{"formula": "Ta3Nb3As5P", "sg": "Cm, monoclinic", "xc": "GGA-PBEsol", "energy of mixing ΔE_mix (reference states: TaNbP2 and TaNbAs2, both in space group Cm) [meV atom⁻¹]": 4.406}